compound, space group, functional, volume [Å³ per atom]
Pd4Cu5As, C2/m, r²SCAN, 13.3